BEEF-vdW run on W3Ir (#223) (remark: without LO-TO splitting) finished: highest zone-center phonon = 247 cm⁻¹
DFT-PBEsol run on Ti2Si3C5 (#156) finished: shear modulus (Hill average) = 89.81 GPa, Young's modulus (Hill average) = 233.9 GPa, elastic constant C11 = 365.9 GPa, elastic constant C12 = 110.1 GPa, elastic constant C13 = 115.5 GPa